First-principles data

The (100) surface of Ti4Nb2CN5 [C2/m] (13.6 Å film) was studied in HSEsol, where its electronic DOS in a window of about ±0.2 eV centered on the Fermi energy equals 0.326 states/eV per atom.

A slab cut parallel to the (10-10) plane of Al4Fe3Mn2 (film thickness ~14 Å, plane indexed on the ordered lattice) was studied in DFT (PBEsol), where its electronic DOS in a window of about ±0.2 eV centered on the Fermi energy equals 0.847 states/eV per atom, its DOS spin polarization near E_F equals -19.26 % and its largest on-site spin moment equals 3.335 μ_B.